Calculated properties

Formula	Case	Theory	Remark	Result
amorphous Al2O3 with 7.2 OH per nm²	reaction O-[C4H12NSi]* + MoCl5 → O-MoCl4* + [C4H12NSi]Cl at a full inhibitor layer of bis(dimethylamino)dimethylsilane (bound by SiMe2(NMe2)2 + H* → SiC4H12N* + C2H7N; 1.8 per nm²), 1.11 nm² cell, gas at 10 Pa	transition-state theory on HSE06-D3(BJ)//r²SCAN+rVV10	not checked against measurements; an unconfirmed saddle; one patch of a glass that a learned potential made; other bonds change too; the slab has a lower form; with estimated vibrations	log10 of the rate constant of the reaction from the adsorbed state in s⁻¹ (400 °C) 5.3
bare TiN(100)	(cyclopentadienyl)tris(dimethylamido)zirconium adsorbed on a full inhibitor layer of aniline (bound by aniline → C6H6N* + ½ H2; 4.5 per nm²), 1.78 nm² cell	r²SCAN+rVV10	not checked against measurements; its electronic state is in doubt	molecular adsorption energy (negative if bound) -0.60 eV
amorphous HfO2 with 6.7 OH per 100 Å² of surface	tris(cyclopentadienyl)lanthanum adsorbed on a full inhibitor layer of butanethiol (bound by BuSH + OH* → C4H9S* + H2O; 3.3 per nm²), less one molecule per cell,, 1.19 nm² slab cell, gas phase at 10 Pa	transition-state theory on r²SCAN+rVV10	not checked against measurements; one patch of a glass that a learned potential made; with estimated vibrations	log10 of the equilibrium fractional coverage by the intact molecule, ignoring reactions (250 °C) -1.1
bare ruthenium(0001)	reaction Hf(NMe2)4 → C8H23HfN4* + H* (by C-H scission; Hf(NMe2)4 = tetrakis(dimethylamido)hafnium) at a full inhibitor layer of phenol (bound by phenol → C6H5O* + ½ H2; 2.5 per nm²), 1.57 nm² slab cell, gas phase at 10 Pa	transition-state theory on rev-vdW-DF2//r²SCAN+rVV10	not checked against measurements; assumes that the H is carried off; with estimated vibrations	log10 of the net rate per site in s⁻¹, ignoring competing reactions (150 °C) -7.3; log10 of the net rate per site in s⁻¹, ignoring competing reactions (250 °C) -7.2; log10 of the net rate per site in s⁻¹, ignoring competing reactions (350 °C) -7.1
amorphous Si3N4 with surface densities of 4.3 NH2 and 4.3 NH per nm²	(cyclopentadienyl)tris(dimethylamido)hafnium adsorbed on a full inhibitor layer of octylphosphonic acid (bound by OctPO3H2 + NH2* → PC8H18O3* + NH3; 4.3 per nm²), less one molecule per cell,, 1.16 nm² surface unit cell	rev-vdW-DF2//r²SCAN+rVV10	not checked against measurements; one patch of a glass that a learned potential made; the reference layer relaxed to a lower form; the slab has a lower form	molecular adsorption energy (negative if bound) -0.63 eV
disordered RuO2 layer on Ru(0001), with 3.8 OH per nm² (a model of ruthenium's native oxide), carrying the product of O-H* + MoO2Br2 → O-MoO2Br* + HBr	reaction MoO2Br* + H2 → MoHO2* + HBr, 1.57 nm² slab cell, gas phase at 10 Pa	transition-state theory on r²SCAN+rVV10	not checked against measurements; one patch of a glass that a learned potential made	Arrhenius activation energy of the reaction from the adsorbed state (250 °C) 1.37 eV; log10 of the prefactor of the reaction from the adsorbed state in s⁻¹ (250 °C) 10.0; log10 of the rate constant of the reaction from the adsorbed state in s⁻¹ (250 °C) -3.2; log10 of the reverse rate constant in s⁻¹ (250 °C) 9.6; Arrhenius activation energy of desorption of the gaseous product (250 °C) 0.32 eV; log10 of the prefactor of desorption of the gaseous product in s⁻¹ (250 °C) 15.1
native oxide of molybdenum, modeled as amorphous MoO3 with 4.1 OH per nm²	reaction Mo(C6H6)2 → Mo(C6H6)* + C6H6, 1.46 nm² surface unit cell	HSE06-D3(BJ)//r²SCAN+rVV10	r2SCAN+rVV10 missed its lab check on barriers; a higher saddle may lie on the way; a lower path may exist; a structure isn't fully relaxed; from a constrained structure, not a true saddle; its electronic state is in doubt; one patch of a glass that a learned potential made; other bonds change too; the path was followed in a higher electronic state	transition-state energy (relative to the separated reactants) -0.92 eV
bare tungsten(110)	reaction HfCl4 → HfCl3* + Cl* at a full inhibitor layer of butylsilane (bound by SiH3(nBu) → SiC4H11* + ½ H2; 4.7 per nm²), less one molecule per cell,, 1.48 nm² slab cell, gas phase at 10 Pa	transition-state theory on optB88-vdW//r²SCAN+rVV10	not checked against measurements; from a constrained structure, not a true saddle; the reference layer relaxed to a lower form; the top may be a constrained point on the way into the layer; with estimated vibrations	log10 of the rate constant of the reaction from the adsorbed state in s⁻¹ (250 °C) 5.2